Computed values

| formula | space group | case | method | remark | result | experimental value |
|---|---|---|---|---|---|---|
| HfTiO4 | Pmc21 | neutral Hf vacancy, 24-atom cell | PBEsol | - | total magnetization of the cell 2 Bohr magnetons; maximum site-projected spin moment 0.571 Bohr magnetons | - |
| CuCoV (100) | I4mm | 4.5 Å thick film | LDA | - | workfunction 4.13 eV | - |
| MoSeTe | P-3m1 | sheet, 2 layers | r2SCAN | - | valence band maximum below the vacuum level 5.64 eV | - |
| BN | Fmm2 | neutral H interstitial, under +0.75% of biaxial strain in the (010) plane, 24-atom cell | LDA | doubtful: the moment doesn't fit the electron count, so bands are partly filled on this k-mesh | total magnetization of the cell 0.573 Bohr magnetons; maximum site-projected spin moment 0.019 Bohr magnetons | - |
| GaInNAs | R3m | - | r2SCAN+D3(BJ) | doubtful: it includes the strain energy of another functional's geometry | E_form 0.13 eV atom⁻¹ | - |
| LaAl₃ (lanthanum trialuminide) | - | thin (0001)-oriented layer, thickness ≈ 9 Å | PBE+D3(BJ) | - | workfunction 3.25 eV | - |
| KRbH₂ | R3̄m | substitutional Na impurity at the K site, sublattice concentration 1/7 | HSEsol | - | calculated largest eigenvalue gap in the neighborhood of the Fermi level 4.024 eV; calculated highest occupied to lowest unoccupied eigenvalue gap 4.024 eV | - |
| cubic perovskite strontium metasilicate | - | neutral Si monovacancy, 40-atom supercell | PBEsol | doubtful: the moment doesn't fit the electron count, so bands are partly filled on this k-mesh | total magnetization of the cell 2.666 Bohr magnetons; maximum site-projected spin moment 0.165 Bohr magnetons | - |
| HfVO4 | P21 | (001) surface, 5.0 Å film | vdW-DF-cx | - | workfunction 2.84 eV | - |
| WSSe | - | neutral Se monovacancy in a sheet, 36-atom simulation cell, biaxially strained in-plane by -1% | r2SCAN+rVV10 | doubtful | valence band maximum below the vacuum level 5.34 eV | - |
| Nb₄LiK₃O₁₂ | R3m | - | MACE-MPA-0 (machine-learned potential) | - | E_form -2.59 eV atom⁻¹ | - |
| Pt₄GeSi (010) | C2/m | 4.0 Å thick film | PBE | - | mean density of states in a window of roughly ±0.2 eV centred on E_F 0.505 states/eV per atom | - |
| L10 PdCo | - | - | PBEsol | - | mean density of states in a window of roughly ±0.4 eV centred on E_F 1.221 states/eV per atom; spin polarization near E_F -73.40 %; maximum site-projected spin moment 1.858 Bohr magnetons; isotropically averaged Drude plasma energy 6.750 eV; Drude plasma frequency for light polarized in the basal plane 6.755 eV; Drude plasma energy ħω_p along the c axis 6.739 eV | PdCo (phase not stated): ordered moment 2 μB (for Co, neutron diffraction) |
| MoWO₆ | Pm | 2D sheet, 1 monolayer | vdW-DF-C09 | - | E_form -2.12 eV atom⁻¹ | - |
| PbSiGe₂ | I4̄2d | - | PBEsol | - | calculated E_gap 0.00 eV | - |
| Bi₂As₂S₃Te₃ | - | 2D sheet | HSE06 | - | calculated E_gap 0.92 eV | - |
| Cd₃Zn₂Mg₃S₈ | Pm | - | PET-OMAD-S+D3(BJ) (machine-learned potential) | - | Hill shear modulus 18.50 GPa; E_VRH 50.76 GPa; highest Gamma-point phonon wavenumber of the calculated cell 394.4 cm^-1; ΔE_mix vs. Pm Mg₃Zn₅S₈ and Pm Mg₃Cd₅S₈ 5.479 meV atom⁻¹; ν_H 0.372; longitudinal wave speed c_L in a polycrystal 4.884 km s⁻¹ | - |
| CoCuAl2 | Pmn21 | (100) surface, 4.1 Å film | PBE | - | mean density of states in a window of roughly ±0.2 eV centred on E_F 0.633 states/eV per atom | - |
| CuBa₂O₃ | - | thin (001)-oriented layer, thickness t ≈ 13 Å (ordered-cell indices), Ca substitution at the outermost Ba sites | PBEsol | - | nearest-neighbor distance averaged over all atoms 2.126 Å; thickness d from the bottommost to the topmost atom 10.17 Å; shortest interatomic distance between a substituted site and the remainder of the film 2.425 Å | - |
| FeCo3 | C2/c | - | MEAM (force field) | - | lowest zone-center optical phonon frequency (negative if imaginary) 107.7 cm^-1 | - |
| GaInAl₂Te₃Se | Immm | - | PET-OMat-S (machine-learned potential) | - | atomic volume 25.8 Å3/atom | - |
| Ti4CN | Cmmm | Mo substituting for Ti (next to 2 C and 1 N), 1 in 16 | PBE | doubtful: it includes the strain energy of another functional's geometry | substitution energy 0.63 eV | - |
| CrS₂ (chromium disulfide) | I4̄2d | (110) surface plane, 7.2 Å thick film | PBE | doubtful: the cells may differ in a second way, such as a distortion that only some of them made, so their differences needn't come from the stated change | workfunction 5.36 eV | - |
| Mo₂SSe₃ | P2/m | 2D sheet, 1 monolayer | HSE06@PBE | doubtful | valence band maximum below the vacuum level 5.74 eV | - |